First-principles data

rocksalt HfC, gallium-for-hafnium substitution (Ga<sub>Hf</sub>), sublattice concentration 1/16 by r2SCAN => unit-cell edge length a 4.633 Å, ⟨d<sub>NN</sub>⟩ (dopant site, 6-fold coordination) 2.336 Å, change in cell volume per atom -0.498 %
Co<sub>3</sub>Si(010) in Cmcm, orthorhombic, film thickness 3.7 Å by HSE06 => calculated bandgap energy 0.00 eV [expt.: bulk Co3Si (phase not stated): band gap = 0 eV (metallic, no gap)]
NaBaHgBi in F-43m, neutral Na-on-Hg antisite, 32-atom cell by r2SCAN (remark: doubtful) => total magnetization of the cell 0.929 μ_B, largest on-site spin moment 0.146 μ_B
MgPtPdAu in Pmmm, orthorhombic, lead-for-magnesium substitution (Pb<sub>Mg</sub>), sublattice concentration 1/8 by r2SCAN => DOS near E<sub>F</sub> (about ±0.4 eV) 0.462 states/eV per atom
Ca<sub>6</sub>AuSb<sub>2</sub> in P-62m, hexagonal by OFR2 (remark: doubtful: it includes the strain energy of another functional's geometry) => formation energy from the elements -0.83 eV per atom
Ba<sub>4</sub>AgIn(101) in P4/mmm, tetragonal, film thickness 15.9 Å by rev-vdW-DF2 => calculated bandgap energy 0.00 eV
CdZn<sub>5</sub>O<sub>6</sub> in Cm, monoclinic by TPSSh => calculated widest DOS gap near the Fermi level E<sub>F</sub> 1.231 eV, calculated electronic gap between occupied and empty levels 1.231 eV
Ni<sub>3</sub>Ga<sub>2</sub>Al(110) in P4/mmm, tetragonal, film thickness 4.0 Å by r2SCAN => nearest-neighbor distance averaged over all atoms 2.462 Å, separation of the film's two opposite outermost atomic planes 2.350 Å, shortest interatomic contact 2.436 Å
chalcopyrite CdSiSb<sub>2</sub>(110), film thickness 9.0 Å by WC => E<sub>vac</sub> − E<sub>CBM</sub> 4.27 eV
Bi<sub>2</sub>O<sub>2</sub>Se(001) in C2/c, monoclinic, film thickness 8.6 Å by HISS (remark: doubtful: it includes the strain energy of another functional's geometry) => surface energy γ 0.33 J/m²
Ag<sub>2</sub>In<sub>2</sub>SiS<sub>6</sub> in Cc, monoclinic, neutral antisite silicon on the sulfur sublattice (Si<sub>S</sub>) (site 2 of 6), 44 atoms per supercell by HSE06 => calculated widest DOS gap near the Fermi level E<sub>F</sub> 0.936 eV, calculated electronic gap between occupied and empty levels 0.936 eV [expt.: undoped Ag2In2SiS6 (monoclinic, Cc): band gap = 2.41 eV]
NbTeBr<sub>3</sub> in P2/c, monoclinic by DD-r²SCANH => calculated widest DOS gap near the Fermi level E<sub>F</sub> 1.926 eV, calculated electronic gap between occupied and empty levels 1.926 eV
ZnSn<sub>2</sub> in Fm-3m, cubic, copper-for-zinc substitution (Cu<sub>Zn</sub>), sublattice concentration 1/8 by HSE06 => substitution energy E<sub>sub</sub> -0.20 eV
Nb4Ru5Ir in P-1, (100) surface, 8.9 Å film by optB86b-vdW => E<sub>vac</sub> − E<sub>F</sub> 4.39 eV
CaLaAuSn in F-43m, cubic, neutral antisite gold on the calcium sublattice (Au<sub>Ca</sub>), supercell size: 32 atoms, reference: pure elements by MS1 (remark: doubtful: it includes the strain energy of another functional's geometry) => E<sub>f</sub> 1.32 eV
BaSrCa4P4 in C2/m by PBEsol+D3(BJ) (remark: doubtful: it includes the strain energy of another functional's geometry) => formation energy from the elements -1.15 eV per atom
Sc<sub>6</sub>PtTe<sub>2</sub>(10-10) in P-62m, hexagonal, film thickness 6.7 Å by r2SCAN => E<sub>vac</sub> − E<sub>F</sub> 3.32 eV
Y<sub>8</sub>As<sub>3</sub>PS<sub>3</sub> in R-3m, rhombohedral, neutral native phosphorus interstitial (P<sub>i</sub>), supercell size: 30 atoms, reference: pure elements by PBEsol => E<sub>f</sub> -3.64 eV
BaHOBr in Pnma by r²SCAN+rVV10 => mean atomic volume 21.2 A^3/atom
Ta<sub>2</sub>WMoS<sub>8</sub> in P-6m2, hexagonal, antimony-for-sulfur substitution (Sb<sub>S</sub>) (site 2 of 4), with 3.12% antimony by HSE06+D3(BJ) => DOS near E<sub>F</sub> (about ±0.4 eV) 0.319 states/eV per atom
NaLi<sub>4</sub>NBr<sub>2</sub>(11-20) in R-3m, rhombohedral, film thickness 7.6 Å by r2SCAN => E<sub>vac</sub> − E<sub>VBM</sub> 3.50 eV
Co<sub>4</sub>Al<sub>13</sub> in Pnnm, orthorhombic by MACE-MPA-0 (machine-learned potential) => arithmetic mean of the Voigt and Reuss shear moduli 63.85 GPa, Hill Young's modulus E<sub>H</sub> 164.9 GPa, isotropic Poisson ratio (VRH) 0.291
MnRh6Cd3In2 in Cmmm by r2SCAN => magnetization M 0.40 μ_B/atom
Zr5RuSb3 in P63/mcm, Pb substituting for Sb, 1 in 12 by r²SCAN+SOC (remark: doubtful: it includes the strain energy of another functional's geometry) => substitution energy E<sub>sub</sub> 0.63 eV